PBE+D3(BJ) predicts that trigonal tellurium (+2% biaxial strain in the (0001) plane) (remark: doubtful: the gap is so narrow that the bands may be crossed or inverted) has a computed bandgap energy of 0.07 eV. Measurements on unstrained Te (hexagonal, P3121) find a band gap of 0.33 eV.
HSE06@PBE predicts that ZrHfBa2O6 [#123] has a computed bandgap energy of 5.17 eV.
DFT-r2SCAN gives Al3Ru2Ti3 [#25] a computed bandgap energy of 0.00 eV.
WC gives AlSc3N4 [#166] (+2% uniaxial strain along [11-20]) (remark: doubtful: the gap is so narrow that the bands may be crossed or inverted) a computed bandgap energy of 0.13 eV.
DFT-HSE06 predicts that ZrSSe [#156] has a computed bandgap energy of 1.09 eV. Measurements on ZrSSe (P-3m1) find a band gap of 1.46 eV (single crystal, n-type, approximate).
PW91 predicts that MgCaF4 [#123] has a computed bandgap energy of 6.21 eV.
SCAN predicts that PdTiZr2Si4 [#6] (+2.4% biaxial strain in the (010) plane, other dimensions held) has a computed bandgap energy of 0.00 eV.
DFT-r2SCAN predicts that potassium aluminum molybdate (KAlMo2O8) [#164] (at 3 GPa) has a computed bandgap energy of 4.32 eV.
DFT-PBE predicts that InScAl6N8 [#166] has a computed bandgap energy of 1.36 eV.
PBE+D3(BJ) predicts that AgAsO2 [#99] has a computed bandgap energy of 0.00 eV.
PBE+D3(BJ) predicts that Zn3In2O6 [P3m1] has a computed bandgap energy of 0.61 eV. As measured, Zn3In2O6 (lamellar, wurtzite-type ZnO slabs interspersed with InO3 lamella, R-3m) has a band gap of 2.6 eV.
DFT-PBE predicts that Pt4Ge3Si3 [#187] has a computed bandgap energy of 0.00 eV.